DFT results

V4WMo3 (space group Pmmm) / r2SCAN meta-GGA / reflectance (450 nm) 56 % / reflectance (550 nm) 59 % / reflectance (633 nm) 59 % / reflectance (650 nm) 59 %
hexagonal Ni2SrSi (space group No. 194) / r2SCAN meta-GGA / nearest neighbours (Ni–Si) 2.34 Å / nearest neighbours (Sr–Ni) 2.98 Å
triclinic C16H12N2OS (space group No. 2) / r2SCAN+rVV10 / mean electron effective mass 12.00 m_e
monoclinic Ga4FeMgO8 (space group No. 8) / r2SCAN+U / bulk modulus 189 GPa
KLiHfTe3 (space group P21/m) / r2SCAN+rVV10 / field gradient Vzz (K) -0.44 ×10²¹ V/m² / field gradient's asymmetry (K) 0.85 / quadrupole coupling size (K) 0.649 MHz / highest NQR line (K) 0.362 MHz / field gradient Vzz (Li) 0.021 ×10²¹ V/m² / field gradient's asymmetry (Li) 0.31
Bi25TiO39 (space group P1) / HSE06 hybrid DFT / calculated band gap 0.00 eV
rhombohedral Sn2Ti5C3 (space group No. 166) / r2SCAN meta-GGA / field gradient Vzz (Sn) -29.3 ×10²¹ V/m² / field gradient's asymmetry (Sn) 0.00
monoclinic WSb2S (space group No. 12) / r2SCAN meta-GGA / volume 24.3 Å³/atom
tetragonal Co4YCaGe4 (space group No. 123) / r2SCAN meta-GGA / absorption of a small sphere in water (400 to 700 nm) 17 μm²/μm³ / absorption of a small sphere in water (700 to 1350 nm) 6.7 μm²/μm³
orthorhombic BiAl2Ca6 (space group No. 71) / r2SCAN meta-GGA / states at the Fermi level per eV per atom of its element (Ca 3d) 0.50 / states at the Fermi level per eV per atom of its element (Al 3p) 0.65 / states at the Fermi level per eV per atom of its element (Bi 6s) 0.014 / states at the Fermi level per eV per atom of its element (Bi 6p) 0.13
triclinic IrTe8I5 (space group No. 2) / HSE06 hybrid DFT / calculated least direct gap 1.39 eV / calculated band gap with spin-orbit coupling 1.14 eV / calculated least direct gap with spin-orbit coupling 1.20 eV
rhombohedral Nb3O (space group No. 167) / r2SCAN meta-GGA / plasma frequency 3.45 eV / rms Fermi velocity 3.30 ×10⁵ m/s / resistivity times mean free path 14.5 ×10⁻¹⁶ Ω m² / lowest plasma frequency 2.95 eV / highest plasma frequency 3.67 eV / resistivity times mean free path along best axis 12.9 ×10⁻¹⁶ Ω m²
cubic SnRhRuMg (space group No. 216) / r2SCAN meta-GGA / permittivity at 633 nm (ε1) 2.1 / permittivity at 633 nm (ε2) 16
monoclinic AlAg2 (space group No. 8) / r2SCAN meta-GGA (remark: metallic, and in good metals electrons carry most of the heat) / bulk over shear modulus 2.79 / longitudinal sound speed 4.42 km/s / transverse sound speed 2.18 km/s / mean sound speed 2.44 km/s / Debye temperature 285 K / minimum lattice thermal conductivity 0.75 W/(m K)
triclinic C6H9Br2IN2 (space group No. 2) / r2SCAN+rVV10 shifted to the HSE06 gap / refractive index at long wavelengths 1.98 / electronic permittivity 3.94 / refractive index at 589 nm 2.10 / birefringence at long wavelengths 0.477 / birefringence at 589 nm 0.642 / Abbe number 9.7
monoclinic Ag5GeTe6 (space group No. 12) / r2SCAN+rVV10 / calculated band gap 0.00 eV
Cs3K2AuBi2 (space group R-3m) / r2SCAN+rVV10 / volume 41.8 Å³/atom
orthorhombic Ag2PtLa (space group No. 63) / r2SCAN meta-GGA (remark: metallic, and in good metals electrons carry most of the heat) / bulk over shear modulus 4.03 / longitudinal sound speed 3.43 km/s / transverse sound speed 1.48 km/s / mean sound speed 1.67 km/s / Debye temperature 178 K / minimum lattice thermal conductivity 0.46 W/(m K)
monoclinic In2CaSr2As4 (space group No. 12) / r2SCAN+rVV10 / shear modulus 24.3 GPa / Young's modulus 61.9 GPa / Poisson ratio 0.28 / density 5.11 g/cm³ / hydrostatic bulk modulus 45.7 GPa / universal anisotropy index 0.60
trigonal AgGaSe2O8 (space group No. 147) / r2SCAN meta-GGA / energy above hull 20 meV/atom / cohesive energy 3.67 eV/atom / density 5.01 g/cm³
orthorhombic Ni4GeSb (space group No. 63) / r2SCAN meta-GGA / permittivity at 633 nm (ε1) -8.5 / permittivity at 633 nm (ε2) 17
Y5ZrBi6 (space group C2/m) / r2SCAN+rVV10 / nearest neighbours (Zr–Bi) 3.04 Å / nearest neighbours (Y–Bi) 3.11 Å
KBe4(BO3)3 (space group P2/c) / r2SCAN meta-GGA / energy above hull 0.0 meV/atom / cohesive energy 6.32 eV/atom / density 2.69 g/cm³
orthorhombic Ir2CoCa2 (space group No. 71) / r2SCAN meta-GGA / resistivity times mean free path along worst axis 95.5 ×10⁻¹⁶ Ω m²